r²SCAN run on EuMn2As2 (P-3m1) (remark: not the ground state) finished: density of states within about 0.2 eV of the Fermi energy = 0.844 states/eV per atom, spin polarisation near the Fermi level = 34.16 %, largest single-site spin moment (m_max) = 6.907 Bohr magnetons